Q: What does HSE06 give for a (0001) slab of MgGa2 (space group P63/mmc) (3.4 Å slab)?
A: The work function is 4.15 eV.

Q: What does r2SCAN give for a (001) slab of TiGe (space group Cmcm) (12.8 Å slab)?
A: The work function is 3.98 eV.

Q: What does HSE06 give for a (100) slab of Ir2Si (space group Pnma) (10.5 Å slab)?
A: The work function is 4.88 eV.

Task: estimate the PBEsol result for the (001) surface of CaNbO3 (space group Pnma) (10.9 Å film).
Answer: work function 2.70 eV

Q: What does r2SCAN give for a (11-20) slab of Ta4SnC2P (space group P-6m2) (8.1 Å slab)?
A: The work function is 4.21 eV.

Q: What does r2SCAN+SOC give for the (100) surface of AuAg2In (space group I4/mmm) (4.1 Å film) (remark: doubtful)?
A: The work function is 4.20 eV.

Q: What does LDA give for a (10-10) slab of Na3As-type Na3P (8.5 Å slab)?
A: The work function is 3.17 eV.

Q: What does PBEsol give for the (010) surface of BaPdIn (space group C2/m) (9.5 Å film)?
A: The work function is 3.17 eV.

Task: estimate the HSE06 result for a (11-20) slab of TaWC2 (space group P-6m2) (4.4 Å slab).
Answer: work function 4.34 eV

Q: What does MS0 give for a (110) slab of BaCu4P2 (space group C2/m) (11.4 Å slab)?
A: The work function is 4.36 eV.

Q: What does PBEsol give for a (001) slab of CaIrP (space group P213) (9.2 Å slab)?
A: The work function is 3.95 eV.

Q: What does vdW-DF-C09 give for a (110) slab of Fe3CoNi (space group P4mm) (6.9 Å slab)?
A: The work function is 4.47 eV.

Q: What does PBEsol give for the (100) surface of Hf2TaMoSi2 (space group Pmn21) (5.3 Å film)?
A: The work function is 3.97 eV.

Q: What does TASK give for a (110) thin film of Zr3RuO (~9 Å thick, indexed on the ordered crystal's axes)?
A: The work function is 2.81 eV.

Q: What does r2SCAN give for a (101) slab of V2Mn3Al (space group P4/mmm) (8.2 Å slab) (remark: doubtful)?
A: The work function is 3.42 eV.

Task: estimate the HSE06 result for the (010) surface of AgCu3Au4Sn4 (space group C2/m) (13.1 Å film) (remark: doubtful: the k-mesh, or the interpolation on it, may be too coarse).
Answer: work function 4.64 eV

Task: estimate the r2SCAN result for the (001) surface of Hf4S (space group P2/c) (11.4 Å film).
Answer: work function 3.24 eV

Q: What does HSE06 give for a (10-10) slab of MgSc2Hf (space group R-3m) (5.5 Å slab)?
A: The work function is 3.47 eV.

Task: estimate the WC result for the (010) surface of BaPt2AsSb (space group P21/m) (9.3 Å film).
Answer: work function 3.76 eV

Task: estimate the PBEsol result for a (110) slab of Ba2HoNbO6 (space group Fm-3m) (8.9 Å slab).
Answer: work function 4.09 eV

Task: estimate the PBEsol result for a (11-20) slab of AuInSn2 (space group R3m) (8.7 Å slab).
Answer: work function 4.10 eV

Task: estimate the PBEsol result for a (110) slab of ZrAu (space group P4/mmm) (10.7 Å slab).
Answer: work function 3.89 eV

Task: estimate the r2SCAN+SOC result for a (100) slab of Rh2Pd (space group I4/mmm) (5.4 Å slab).
Answer: work function 4.74 eV

Task: estimate the SOGGA result for the (010) surface of Ba6IrO2 (space group C2/m) (8.7 Å film).
Answer: work function 2.20 eV